Simulation summary

1. amorphous InGaZnO4 generated with a cooling rate of 270 K/ps, O atom (bonded to 2 In, 1 Ga and 1 Zn; to 2 In and 1 Ga without the defect; 2.79 Å from the defect) at an O vacancy holding one H (charge -1; as H on metal; the missing O was bonded to 1 In, 1 Ga and 1 Zn; nearest metals Zn at 1.6 Å, In at 2.0 Å, Ga at 2.5 Å, Zn at 3.1 Å and Zn at 3.5 Å): r2SCAN (remark: not checked against measurements; a learned potential made the glass; it may ionize in a larger cell; metals trap two of the electrons, and in HSE06 such forms are almost never as stable as charge +1; includes a lasting rearrangement of the glass; without the cell's charged background, about 0.2 eV higher per unit of positive charge; with the core hole its sign may differ) initial-state O 1s binding-energy shift (relative to its element's mean in the defect-free film) -0.10 eV, initial-state O 1s binding-energy shift (relative to the same atom without the defect) 0.23 eV